Compound & Symmetry & Case & Method & Remark & Result \\
\hline
bare AlSb(110) & - & neutral In atom on Al's site, in-plane supercell area 1.61 nm² & r2SCAN+rVV10 & - & mean length of the In atom's bonds to the host (in the top atomic layer) 2.79 Å; mean length of the In atom's bonds to the host (in the second atomic layer) 2.83 Å; mean length of the In atom's bonds to the host (in the third atomic layer) 2.80 Å; mean length of the In atom's bonds to the host (in the fourth atomic layer) 2.79 Å; mean length of the In atom's bonds to the host (in the sixth atomic layer) 2.79 Å \\
(001) surface of SnF4 & - & top Sn atom (originally bonded to 6 F) carrying 2 N2H4, 1.65 nm² slab cell & r2SCAN+rVV10 & - & Bader charge of the Sn atom 2.62 e; total Bader charge of the ligands 0.67 e; outward displacement of the Sn atom 1.40 Å; length of the Sn atom's shortest bond to the surface 2.04 Å; number of the Sn atom's remaining bonds to the surface 2 \\
F-covered Si(100)-p(2×1) with all dimers doubly occupied (one F per dimer Si) & - & I atom (bonded to Si of the surface) of reacted SiH2I2 (split into FH2ISi (with F from the slab, with no bond to the surface) and I (on Si)), adsorption density 0.85 nm⁻² & r2SCAN ΔSCF on r2SCAN+rVV10 geometries & not checked against measurements; other products may be lower & core-level I 3d5/2 binding-energy shift (relative to I bonded to Si in gaseous SiH2I2) -0.90 eV; initial-state part of the I 3d5/2 shift (relative to I bonded to Si in gaseous SiH2I2) 1.00 eV; final-state (screening) part of the I 3d5/2 shift (relative to I bonded to Si in gaseous SiH2I2) -1.90 eV \\
dysprosium oxide & No. 206 & Co replacing Dy, at the 8a Wyckoff position with 6 O nearest neighbours, average distance 2.28 Å & HSE06 hybrid DFT & this charge state isn't settled & distance from the Co atom to its nearest neighbour, O (charge +4) 1.83 Å; displacement of the Co atom from the lattice site (charge +4) 0.52 Å \\
HfZrO4 & Pc & Zn substituting for Hf (ZnHf), N↑ − N↓ equivalent to 0 μB at q = 0 and 1 μB at q = -1 & HISS & one charge is never the lowest (negative U); this method missed its lab check & transition level above valence band (0/-1) 2.31 eV; transition level below conduction band (0/-1) 4.19 eV \\
bare a-HfO2 & - & surface O atom (bonded to 2 Hf, and to Hf of the adsorbate; 0.5 Å below the adsorbate-free surface's top heavy atom) beside reacted HfCl4 (split into Cl3Hf (on Hf and O) and Cl (on Hf)), adsorption density 0.84 nm⁻² & r2SCAN ΔSCF on r2SCAN+rVV10 geometries & its lab check passed, but had no case like this; one small patch, and a learned potential made the glass; other products may be lower & core-level O 1s binding energy (from the vacuum level of the adsorbate-free surface, calibrated to one measured line) 536.00 eV; core-level O 1s binding-energy shift (relative to the substrate's own line) 0.40 eV; initial-state part of the O 1s shift (relative to the substrate's own line) 0.34 eV; final-state (screening) part of the O 1s shift (relative to the substrate's own line) 0.06 eV \\
W at the Σ9 (114)[1-10] symmetric tilt grain boundary in fcc Ir & - & substitutional at Ir site, 3.19 solute atoms/nm² & r2SCAN + Landauer transport & this method missed its lab check on pure metals' clean boundaries; a lower structure may exist; may not be converged & specific resistance added to the clean boundary's 0.167 fΩ m²; specific resistance 0.717 fΩ m²; mean electron reflection probability 59.5 %; Landauer conductance per area 0.8299 ×10¹⁵ S/m² \\
A-type La2O3 & - & C substituting for O (CO), net spin moment: 1 μB for charge +3, 2 μB for charge +2, metastable defect configuration for charge +2 & HSE06 + one-dimensional multiphonon theory & one charge is never the lowest (negative U); a lower electronic state was found; the carrier changes its orbital on the way; from an extrapolated curve; near or past the s-wave limit, so it only shows fast capture; such values missed their lab check badly, and real capture can be far faster & direct multiphonon capture cross-section at 300 K (electron capture at charge +3) 2.6e-13 cm²; direct multiphonon capture cross-section at 150 K (electron capture at charge +3) 6.2e-13 cm²; direct multiphonon capture cross-section at 450 K (electron capture at charge +3) 1.5e-13 cm²; direct multiphonon capture coefficient at 300 K (electron capture at charge +3) 3e-06 cm³/s; activation energy of the capture cross-section near 300 K (electron capture at charge +3) -0.03 eV \\
the aqueous cleavage of the Si-H bond of SiH-H on an edge of a ten-atom cage cut from silicon and capped with H, as on a (100) face (a cluster model of silicon) by water (helped by NH3) & - & 3 further explicit waters, etchant at 1 mol/L, associative path & LC-ωPBE-D3(BJ)/SMD//B3LYP-D4 & this method missed its lab check & Gibbs energy of the reactant complex relative to the separated reactants (25 °C) 25.1 kJ/mol; Gibbs energy of the first transition state relative to the separated reactants (Si-O forms and H transfer, 25 °C) 77.0 kJ/mol; Gibbs energy of the intermediate relative to the separated reactants (adduct, 25 °C) 65.1 kJ/mol; Gibbs energy of the second transition state relative to the separated reactants (Si-H breaks and H transfer, 25 °C) 91.1 kJ/mol; Gibbs energy of the product complex relative to the separated reactants (25 °C) -24.6 kJ/mol \\
added sulfur atom in amorphous W2N & - & one supercell, lowest-energy site, W at 2.31, 2.37, 2.46, 2.47 and 2.53 Å, without ZPE & PBEsol on rescaled r2SCAN geometries & not checked against measurements; the glass itself settled at a site, which makes this unsure; a cell of the glass isn't fully settled; a most stable site has a host atom moved to another place, and a lower one may have been missed; a learned potential made the glass & solution energy at the most stable site (per atom, from triplet S2 gas) -2.34 eV \\
gaseous PH2Cl & - & name: chlorophosphine & binary-encounter-Bethe (BEB) theory on G0W0 levels//ωB97X-D3(BJ) & not checked against measurements & total electron-impact ionization cross section at 12 eV 0.282 Å²; total electron-impact ionization cross section at 15 eV 1.29 Å²; total electron-impact ionization cross section at 20 eV 3.32 Å²; total electron-impact ionization cross section at 30 eV 5.96 Å²; total electron-impact ionization cross section at 50 eV 7.78 Å²; total electron-impact ionization cross section at 70 eV 7.95 Å² \\
4H-SiC & - & vacancy-B pair (VSi–BC), Si at the h site, C at the k site, total moment 1 μB for q = +2 and 0 μB for q = +1, metastable geometry for q = +1 & HISS & it has rearranged away from the named sites; a lower state was found; one charge is never the lowest (negative U); the same atoms are lower as another defect; other motions may carry the capture; the carrier moves to other atoms on the way, and a lower barrier may exist; such barriers missed their lab check, and real ones can be far lower & Marcus capture barrier (hole capture at charge +1) 0.93 eV \\
(101) surface of α-cristobalite SiO2 bearing 2.4 trimethylsiloxy and 2.4 OH groups per square nanometer & - & O atom (in a molecule with no bond to the surface; bonded to C and Hf) of intact adsorbed Hf(MeCp)2Me(OMe), adsorption density 0.61 nm⁻² & r2SCAN+rVV10 & one of several forms of this termination & bond length O-C 1.39 Å; bond length O-Hf 1.94 Å; height above the adsorbate-free surface's top heavy atom 0.2 Å \\
amorphous In2O3 (a-In2O3) & - & In atom (bonded to 6 O; 3.96 Å from the defect) at interstitial H (charge +1; as a hydroxyl; nearest metals In at 2.6 Å, In at 2.7 Å, In at 3.1 Å, In at 3.3 Å and In at 3.4 Å) & LAK on r2SCAN geometries & such values missed their lab check, which had only other elements; a learned potential made the glass; includes a lasting rearrangement of the glass & quadrupole coupling C_Q of ¹¹⁵In -181 MHz \\
GaP & - & Pt substituting for Ga (PtGa) & r2SCAN with HSE06 band edges & spin-orbit coupling matters here, and is left out; less sure for a partly filled d or f shell & transition level above valence band (+1/0) 0.56 eV; transition level below conduction band (+1/0) 1.70 eV; transition level above valence band (0/-1) 0.91 eV; transition level below conduction band (0/-1) 1.35 eV; transition level above valence band (-1/-2) 1.61 eV; transition level below conduction band (-1/-2) 0.65 eV \\
ZrSiO4 & I41/amd & interstitial H next to interstitial H, charge +1, spin 1/2, about C1 symmetry, nucleus: Si with 4 O at 1.60 to 1.69 Å, 3.87 Å from the atom with the most spin & PBEsol on HSE06 geometries & this charge is never the stable one & net spin on the atom (in its Voronoi cell) 0.001 electrons \\
MgO & Fm-3m & Li on Mg's site next to Sc on Mg's site, in its lowest form at each charge & HSEsol & not checked against measurements & relaxation volume (charge 0) 2.8 Å³; slope of the formation energy with tensile biaxial strain in the (001) plane (charge 0, minimum over orientations) -45 meV/%; slope of the formation energy with tensile biaxial strain in the (001) plane (charge 0, maximum over orientations) -37 meV/%; slope of the formation energy with tensile strain under uniaxial stress along [110] (charge 0, minimum over orientations) -21 meV/%; slope of the formation energy with tensile strain under uniaxial stress along [110] (charge 0, maximum over orientations) -15 meV/% \\
a-C:H network whose H atomic fraction is 36% (represented by C96H54) & - & reaction C-C + HBr → C-Br + H-C of one molecule with one C-C bond, at one 1.58 Å bond picked for a low transition state, with the attacked C bonded to 4 C, and the leaving C to 1 H and 2 C at angles of 110° and 125° to the bond & r2SCAN+rVV10 & this method missed its lab check on reaction energies; the glass is a bond-switching model & reaction energy (from the free gas and the empty glass, negative if favourable) 0.20 eV \\
boron interfacial diffusion at the coincidence-lattice interface of Rh(111) against N-terminated WC-type TaN(0001) & - & surface cell ratio 16:13, misorientation 13.9°, ε1 = 1.5% and ε2 = 1.5% in TaN & r2SCAN meta-GGA & this method missed its lab check; an idealized interface & activation energy including any defect formation (along [-101]) 1.55 eV; activation energy including any defect formation (along [1-21]) 1.55 eV; activation energy in the easiest direction minus the bulk's -0.62 eV; activation energy in the easiest direction minus the bulk's, plus the segregation energy -0.86 eV \\
clean (100) surface of Si0.5Ge0.5 with a p(2×2) arrangement of buckled dimers & - & one impact of a neutral 50 eV Ar atom, 0 K slab, normal-incidence trajectory whose line lies 0.68 Å from Ge 4.4 Å under the top and 1.25 Å from Si 5.8 Å under the top, taken at the projectile's force maximum & r2SCAN molecular dynamics & one trajectory, not a mean & force on the projectile 97.9 eV/Å; distance from the projectile to the nearest Ge atom 1.36 Å; kinetic energy of the projectile 7.21 eV \\
non-crystalline Ga-Zn oxide of metal composition Ga:Zn = 2:1 & - & hydroxyl's O at interstitial H (charge +1) & r2SCAN with half a core hole & such values missed their lab check; a learned potential made the glass; some sites include a lasting rearrangement of the glass & centroid of the O K-edge absorption (over 528 to 548 eV, with 1 eV broadening, calibrated to ZnO's measured peak, mean over the 10 sites where it's bonded to 1 Ga and 1 Zn) 540.53 eV; centroid of the O K-edge absorption (over 528 to 548 eV, with 1 eV broadening, calibrated to ZnO's measured peak, mean over the 8 sites where it's bonded to 1 Ga and 2 Zn) 540.26 eV; shift of the onset of the O K-edge absorption (relative to the same atom without the defect, mean over 32 sites) 1.82 eV; shift of the onset of the O K-edge absorption (relative to the same atom without the defect, lowest of 32 sites) 1.06 eV; shift of the onset of the O K-edge absorption (relative to the same atom without the defect, highest of 32 sites) 2.52 eV; scatter (1σ) of the shift of the onset of the O K-edge absorption (over 32 sites) 0.43 eV \\
H-covered Ge(100)-p(2×1) with all dimers doubly occupied (one H per dimer Ge) & - & C atom (in C4H10AlO; bonded to 3 H and Al) of the adsorbed product of the step Ge-H* + AlMe2(OiPr) → Ge-AlMe(OiPr)* + CH4, adsorption density 0.78 nm⁻² & r2SCAN ΔSCF on r2SCAN+rVV10 geometries & its lab check passed, but had no case like this; the product may have lower forms & core-level C 1s binding energy (from the vacuum level of the adsorbate-free surface, calibrated to one measured line) 288.36 eV \\
aqueous conversion of [Sc(C3H3O4)(H2O)5]²⁺ (pentagonal bipyramidal, singlet, ligand bound by 2 carboxyl O, protonated at carboxyl O) to [Sc(C3H3O4)(H2O)4]²⁺ (octahedral, singlet, ligand bound by 2 carboxyl O, protonated at carboxyl O) & - & balanced by liquid water; ligand, in any protonation state: malonate & r2SCAN-D4/SMD//B3LYP-D4 with no outer waters & not checked against measurements & standard Gibbs energy change at 25 °C 12.0 kJ/mol \\
gaseous pyridazine & - & - & binary-encounter-Bethe (BEB) theory on G0W0 levels//ωB97X-D3(BJ) & this method missed its lab check & peak total electron-impact ionization cross section 12.4 Å² \\
gaseous SnF2(OH) & - & name: difluoro(hydroxo)tin & G0W0@ωB97X-D3(BJ)//ωB97X-D3(BJ) & not checked against measurements & binding energy of occupied level 1 (counted from the highest, with levels of like energy grouped) 10.6 eV; binding energy of occupied level 2 (counted from the highest, with levels of like energy grouped) 12.6 eV; binding energy of occupied level 3 (counted from the highest, with levels of like energy grouped) 12.8 eV; binding energy of occupied level 4 (counted from the highest, with levels of like energy grouped) 13.2 eV; binding energy of occupied level 5 (counted from the highest, with levels of like energy grouped) 13.9 eV; binding energy of occupied level 6 (counted from the highest, with levels of like energy grouped) 14.5 eV \\
amorphous In-Ga oxide (In:Ga = 1:2) & - & O atom (bonded to 2 In and 2 Ga; to 2 In and 1 Ga without the defect; 2.49 Å from the defect) at interstitial H (charge -1; as H on metal; nearest metals Ga at 1.7 Å, In at 1.9 Å, Ga at 3.0 Å, Ga at 3.3 Å and In at 3.3 Å) & LAK on r2SCAN geometries & such values missed their lab check; a learned potential made the glass; usually not the lowest form at this charge & quadrupole coupling C_Q of ¹⁷O 4.38 MHz \\
non-crystalline In-Ga oxide of metal composition In:Ga = 2:1 & - & O atom (neighbours Ga at 2.04 Å (which has 5 O), In at 2.25 Å (6 O), In at 2.28 Å (6 O), In at 2.32 Å (6 O)), defect-free quenched configuration #6, spectral broadening 1 eV, measured ZnO peak used as the energy calibration standard & r2SCAN with half a core hole & such values missed their lab check; a learned potential made the glass & onset of the O K-edge absorption (where the cross-section reaches 0.25 Mb) 531.34 eV; centroid of the O K-edge absorption (over 528 to 548 eV) 538.17 eV; peak energy of the O K-edge absorption (1st of 2 peaks) 533.7 eV; peak energy of the O K-edge absorption (2nd of 2 peaks) 538.2 eV \\
W & Im-3m & ordered alloy with Au on 1 of 16 W sites, charge-neutral W15Au cell with Pm-3m symmetry, uniaxial tensile loading along [100], all other stress components relaxed to zero & DFT (PBEsol) & - & true tensile stress (at 1% tensile strain) 3.26 GPa; true tensile stress (at 2.5% tensile strain) 7.64 GPa; true tensile stress (at 5% tensile strain) 13.7 GPa; true tensile stress (at 7.5% tensile strain) 18.0 GPa; true tensile stress (at 8.8% tensile strain) 19.3 GPa; true tensile stress (at 10% tensile strain) 19.9 GPa \\
Si-Si bond cleavage in Si(OH)3-SiF3 (a cluster model of silicon) by OH⁻ in aqueous solution & - & associative attack at 1 molar etchant, with 3 more water molecules included explicitly & PBE0-D3(BJ)/SMD//B3LYP-D4 & this method missed its lab check & Gibbs energy of the fourth transition state relative to the separated reactants (Si-O forms and 2 H transfers, 25 °C) -2.3 kJ/mol; Gibbs energy of the product complex relative to the separated reactants (25 °C) -105.3 kJ/mol \\
baddeleyite (ZrO2) & - & H-Cl pair (H_i–Cl_O), charge -1, spin 1/2, on the O site with 3 Zr at a mean 2.09 Å, about C1 symmetry, nucleus: Zr with 6 O at 2.04 to 2.38 Å, 1 H at 2.11 Å and 1 Cl at 2.73 Å, 3.56 Å from the atom with the most spin & PBEsol on HSE06 geometries & not checked against measurements & quadrupole coupling eQVzz/h of ⁹¹Zr -38.4 MHz \\
monoclinic ScAl7N8 & Cm & Ir substituting for Al (IrAl), ordered alloy, substitution at a 2a site surrounded by 4 nitrogen atoms on average 1.91 Å away, grown to best favour this substitution, with iridium and aluminum chemical potentials of 0 and -2.23 eV referenced to the pure elements & r2SCAN with HSE06 band edges & the host itself is unstable; the chemical potentials are unsure; an unsure finite-size correction; not checked against measurements & formation energy with Fermi level at valence band top (charge +3) 0.54 eV; formation energy with Fermi level at valence band top (charge -3) 16.79 eV; formation energy with Fermi level at valence band top (charge -4) 22.00 eV \\
Co(CO)2(NO)* → Co(CO)(NO)* + CO* on Co/Si-terminated CoSi2(110) & - & - & optB88-vdW//rev-vdW-DF2 & the same calculation in rev-vdW-DF2 missed its lab check; the saddle has no imaginary mode on a rigid slab & activation barrier from the adsorbed reactant 0.01 eV \\